ordered Hf0.5Zr0.5O2 (P21, #4), gallium incorporated on the zirconium sublattice, ordered alloy, chemical potentials referenced to the elemental phases / r2SCAN with HSE06 band edges (remark: not checked against measurements) / ΔH_f (E_F = E_VBM + E_g/2): 6.06 eV / favored charge state for the Fermi level at the gap center: -1 e
gas-phase negative ion formation via e⁻ + SiH3Cl → SiH2Cl + H⁻ / PBE0-D3(BJ)//ωB97X-D3(BJ) (remark: not checked against measurements) / thermodynamic energy threshold E_thr at 0 K: 3.10 eV
bare (001) face of TiSi2 in the C54 structure (Strukturbericht notation), reaction MoCl5 → MoCl4* + Cl* at a full inhibitor layer of butylphosphonic acid (bound by BuPO3H2 → PC4H10O3* + H*; 3.8 per nm²), less one molecule per cell,, 1.57 nm² periodic slab model / r2SCAN+rVV10 (remark: not checked against measurements; other bonds change too; the slab has a lower form) / E(adsorbed products) − E(separated reactants): -3.53 eV
α-cristobalite SiO2(101) with 4.9 single Si-OH groups per nm², reaction O-SiH3* + H2O2 → O-SiH2(OH)* + H2O (oxidant's insertion; following O-H* + SiH3(NiPr2) → O-SiH3* + HNiPr2; the grafted Si is bonded to one O of the surface), 1.63 nm² simulation cell / transition-state theory on RPBE//r2SCAN+rVV10 (remark: not checked against measurements) / log10 r (r in s⁻¹ per free site), from the gas phase at 1 Torr and 100 °C: -5.9 / log10 r (r in s⁻¹ per free site), from the gas phase at 1 Torr and 200 °C: -4.6 / log10 r (r in s⁻¹ per free site), from the gas phase at 1 Torr and 300 °C: -3.7 / log10 r (r in s⁻¹ per free site), from the gas phase at 1 Torr and 400 °C: -3.1 / log10 of the rate constant in s⁻¹ from an intermediate at 100 °C: -11.1 / log10 of the rate constant in s⁻¹ from an intermediate at 200 °C: -6.4
a-Zn2SiO4, reaction Si-O + HF → Si-F + H-O of one molecule with one Si-O bond, at one 1.64 Å bond of the attacked SiO4 unit, selected for low transition-state energy, the leaving O bound to 1 Si and 2 Zn at 108° and 125° from the bond / r2SCAN+rVV10 (remark: barely checked against measurements; a learned potential made the glass; other bonds change too; probably about 0.2 eV too low, to judge by coupled cluster on molecules; the search is unsure in glasses with a metal; the molecule is no longer intact at the start; a higher saddle may lie on the way) / E_a (from the molecule's lowest state next to the bond): 0.59 eV
clean (0001) surface of ruthenium, tricarbonyl(2,3-dimethylbutadiene)ruthenium adsorbed on a full inhibitor layer of acetic acid (bound by AcOH → C2H3O2* + ½ H2; 7.6 per nm²), less one molecule per cell,, 1.57 nm² periodic slab model / rev-vdW-DF2//r2SCAN+rVV10 (remark: not checked against measurements) / adsorption energy for molecular (undissociated) adsorption, negative if favourable: -0.37 eV
PF* dissociation into F* and P* on the Si-terminated (10-11) surface of hexagonal MoSi2 / r2SCAN+rVV10//rev-vdW-DF2 (remark: not checked against measurements) / reaction energy with each species adsorbed separately: -1.50 eV
non-crystalline Al2O3 with 7.2 surface OH groups per square nanometer, reaction O-H* + MoO2Cl2 → O-MoO2Cl* + HCl at a full inhibitor layer of hexafluoroacetylacetone (enol) (bound by Hhfac + OH* → C5HO2F6* + H2O; 2.7 per nm²), less one molecule per cell,, lateral cell area 1.11 nm², under 10 Pa of gas / transition-state theory on rev-vdW-DF2//r2SCAN+rVV10 (remark: not checked against measurements; one patch of a glass that a learned potential made; the slab has a lower form; with estimated vibrations) / activation energy for reaction out of the adsorbed state from the Arrhenius equation at 400 °C: 0.69 eV / lg(k/s⁻¹) for the reaction starting from the adsorbed state, 400 °C: 8.0 / log10 k_r (reverse reaction, k_r in s⁻¹) at 400 °C: 11.3 / log10 of the reaction probability at 400 °C: -8.2
Rh_1 on clean TiN(100) / r2SCAN+rVV10 (remark: the program warned about an electronic state) / nearest N neighbor distance in the transition-state geometry of the most favorable hop: 2.29 Å / height h at the TS of the most favorable hop, above the top atom of the clean surface: 1.67 Å / Bader charge at the saddle point of the lowest-barrier hop: -0.27 e / adatom local spin magnetic moment, magnitude, by Hirshfeld analysis at the saddle of the minimum-barrier hop: 0.00 μ_B
amorphous indium gallium zinc oxide with an atomic ratio of In:Ga:Zn = 3:1:2, In atom (with a share of the trapped electrons; neighbours O at 2.13, 2.14 and 2.26 Å; nearest metal Zn at 2.57 Å; 2.4 Å from the defect) at interstitial H (charge -1; as a hydroxyl; nearest metals In at 2.4 Å, In at 2.5 Å, Ga at 2.6 Å, Zn at 2.7 Å and Zn at 2.8 Å) / DFT (r2SCAN) (remark: not checked against measurements; a learned potential made the glass; metals trap two of the electrons, and in HSE06 such forms are almost never as stable as charge +1; without the cell's charged background, about 0.2 eV higher per unit of positive charge; with the core hole its sign may differ) / initial-state In 1s binding energy relative to the average for indium in the defect-free film: 0.28 eV / initial-state In 1s core-level binding energy shift relative to the same atom in the defect-free structure: 0.19 eV
3C-SiC, hydrogen interstitial, 3C polytype, charge 0, spin 1/2, about Cs symmetry, nucleus: Si with 4 C at 1.87 to 1.90 Å, 2.71 Å from the atom with the most spin, mean of 3 alike / DD-PBE0 on HSE06 geometries (remark: this charge is never the stable one; the cell is far too small for this state) / atomic spin population (Voronoi partitioning): 0.023 electrons
bare W(110), reaction SiMe2(nOct)(NMe2) → SiMe2(nOct)* + NMe2* (SiMe2(nOct)(NMe2) = (dimethylamino)dimethyl(octyl)silane), 1.48 nm² cell / r2SCAN+rVV10 (remark: crowded by its periodic images) / Si–N separation at the saddle point for the bond that breaks: 2.24 Å / lower bound for the imaginary normal-mode frequency of the first-order saddle point: 118 1/cm
gas-phase dissociation GaMe(OiPr) → Ga(OiPr) + CH3 / CCSD(T)//ωB97X-D3(BJ) (remark: not checked against measurements) / bond dissociation energy D_0: 0.85 eV
HF-mediated Ge–Si bond scission in the SiGe model cluster Ge(OH)2F-SiH3 in water, plus 3 explicit H2O, etchant conc. 1 M, proceeding associatively / B3LYP-D4/C-PCM (remark: this method missed its lab check; ωB97M-V's barriers for Ge and SiGe are far above those from measured etch rates) / increase in Gibbs energy at 25 °C across the pair of points setting the barrier in ωB97M-V: 201.9 kJ mol⁻¹
amorphous indium gallium zinc oxide with an atomic ratio of In:Ga:Zn = 2:1:1, O atom (bonded to 2 In and 1 Ga at 1.86 to 2.08 Å), pristine, quenched model 1 / LAK on r2SCAN geometries (remark: such values missed their lab check; a learned potential made the glass) / ¹⁷O quadrupole coupling constant (C_Q): 3.88 MHz
loss of O⁻ from gaseous MoO⁻ leaving a neutral Mo atom / ωB97M-V//ωB97X-D3(BJ) (remark: not checked against measurements; a ground state's spin is unsure) / dissociation energy at 0 K: 4.88 eV